## Nb₃Cu (space group P4/nmm)
HSE06 hybrid DFT results
formation energy from the elements: 0.03 eV/atom